We ran r²SCAN on an In atom (bonded to 5 O; to 6 O without the defect; 2.52 Å from the defect) at an O vacancy (charge +2; the missing O was bonded to 2 In, 1 Ga and 1 Zn; nearest metals Zn at 2.2 Å, In at 2.5 Å, In at 2.6 Å, Ga at 3.0 Å and Ga at 3.3 Å) in amorphous InGaZnO4 of low density (5.53 g/cm³) (remark: such values missed their lab check, which had only other elements; a learned potential made the glass; includes a lasting rearrangement of the glass) and found that its quadrupole coupling C_Q of ¹¹⁵In is 185 MHz and its field-gradient asymmetry η is 0.52.